Relaxed structures from a DFT study of Sn on Hf's site next to W on Hf's site in HfO2 (P21/c)

They can include metastable forms, forms that only their symmetry keeps from distorting, and reference structures, such as a clean host or a free molecule. Many lattices were held, and may come from another functional. Learned potentials proposed many of the starting structures, and made any amorphous part.

A supercell with the defect (46 Hf, 96 O, 1 Sn and 1 W atoms, charge +1, net moment 1 μB), relaxed in HSE06:
144
Lattice="-4.2489 10.3633 -5.2169 4.2489 10.3633 5.2169 11.0918 -5.1816 -5.2374" pbc="T T T"
Sn 7.776 5.338 -8.855
O 6.21 6.483 -8.018
O 6.677 3.839 -7.739
O 6.646 9.022 -7.725
O 8.501 11.273 -7.056
O 8.49 0.881 -7.05
O 3.384 6.067 -7.048
O 8.505 6.055 -7.016
Hf 5.079 4.967 -6.757
Hf 5.078 10.139 -6.754
Hf 7.323 2.368 -6.301
Hf 2.193 7.557 -6.309
Hf 7.321 7.565 -6.316
O 8.991 -1.683 -6.028
O 3.91 3.473 -6.023
O 9.037 3.462 -6.022
O -1.213 8.656 -6.009
O 3.902 8.65 -6.018
O 9.022 8.665 -6.024
O 10.686 -3.915 -5.508
O 5.75 6.447 -5.369
O 5.757 11.63 -5.356
O 10.853 11.66 -5.354
O 5.749 1.251 -5.339
O 10.861 1.253 -5.349
O 0.624 6.438 -5.339
O 10.856 6.448 -5.341
O 0.613 11.615 -5.335
O 6.222 3.927 -5.119
O 1.106 9.103 -5.109
O 6.216 9.113 -5.112
O 8.071 12.108 -4.464
O 8.06 1.712 -4.426
O 2.941 6.884 -4.431
O 8.057 6.909 -4.427
O -2.27 12.051 -4.442
O 2.94 12.071 -4.434
Hf 9.758 -2.382 -4.168
Hf 4.658 2.804 -4.144
Hf 9.768 2.808 -4.147
Hf -0.449 7.98 -4.137
Hf 4.652 7.989 -4.141
Hf 9.769 8.001 -4.147
Hf -0.505 13.148 -4.144
Hf 4.648 13.171 -4.147
Hf 9.777 13.176 -4.129
Hf 6.875 0.208 -3.701
Hf 11.979 0.208 -3.714
Hf 1.763 5.39 -3.701
Hf 6.879 5.402 -3.707
Hf 11.986 5.407 -3.712
Hf 1.758 10.579 -3.699
Hf 6.882 10.591 -3.712
Hf 11.988 10.585 -3.706
Hf 6.871 15.76 -3.704
O 8.587 -0.886 -3.415
O 3.467 4.289 -3.403
O 8.603 4.316 -3.421
O -1.607 9.476 -3.388
O 3.466 9.476 -3.402
O 8.593 9.502 -3.425
O 3.468 14.664 -3.412
O 8.586 14.659 -3.417
O 5.306 1.329 -2.732
O 10.428 1.338 -2.731
O 0.198 6.504 -2.727
O 5.309 6.51 -2.736
O 10.476 6.518 -2.725
O 0.185 11.694 -2.725
O 5.309 11.698 -2.743
O 10.422 11.709 -2.734
O 5.31 16.875 -2.731
O 5.778 -1.335 -2.508
O 0.656 3.816 -2.511
O 5.787 3.845 -2.502
O 10.919 3.855 -2.506
O 0.675 9.021 -2.49
O 5.785 9.035 -2.498
O 10.894 9.037 -2.51
O 0.656 14.211 -2.502
O 5.784 14.214 -2.51
O 2.506 0.88 -1.842
O 7.618 0.873 -1.823
O 2.503 6.05 -1.81
O 7.627 6.064 -1.828
O 12.823 6.059 -1.821
O 2.501 11.244 -1.819
O 7.627 11.255 -1.841
O 2.501 16.424 -1.815
Hf 4.215 -0.217 -1.536
Hf 4.204 4.941 -1.525
Hf -0.893 4.962 -1.53
Hf 9.329 4.965 -1.534
Hf -0.863 10.145 -1.499
Hf 4.215 10.149 -1.532
Hf 9.328 10.149 -1.537
Hf -0.891 15.339 -1.526
Hf 4.22 15.329 -1.534
Hf 1.286 2.332 -1.111
Hf 6.436 2.369 -1.091
Hf 11.543 2.375 -1.114
Hf 1.332 7.548 -1.085
Hf 6.438 7.551 -1.094
Hf 11.557 7.571 -1.086
Hf 1.325 12.746 -1.094
Hf 6.443 12.743 -1.101
Hf 1.347 17.917 -1.08
O 3.005 3.442 -0.793
O 8.153 3.469 -0.808
O 13.347 3.544 -0.841
O 3.027 8.667 -0.771
O 8.146 8.655 -0.807
O 3.037 13.831 -0.804
O 4.864 6.433 -0.12
O 9.984 6.434 -0.13
O 4.88 11.622 -0.132
O 0.226 3.912 0.108
O 5.322 3.909 0.112
O 10.479 3.923 0.095
O 0.259 9.115 0.13
O 5.347 9.095 0.134
O 10.466 9.095 0.096
O 0.237 14.309 0.113
O 5.352 14.288 0.1
O 0.207 19.584 0.099
O 2.067 6.908 0.808
O 7.183 6.883 0.782
O 12.285 6.9 0.777
O 2.069 12.076 0.794
O 7.194 12.068 0.773
O 2.059 17.281 0.797
Hf 3.785 7.973 1.079
Hf 8.893 7.98 1.071
Hf 3.779 13.168 1.069
Hf 6.003 5.385 1.513
Hf 6.017 10.587 1.506
O 2.596 4.3 1.817
O 7.7 9.46 1.814
O 2.605 14.673 1.803
O 2.651 9.529 1.881
O 4.457 6.531 2.489
O 4.412 11.647 2.47
O 4.842 9.071 2.782
W 3.341 10.147 3.684
